{"compound": "CuAl₆", "space_group": "#148", "method": "r2SCAN meta-GGA", "D(E) averaged from about 0.2 eV below to about 0.2 eV above EF [states/eV per atom]": 0.363}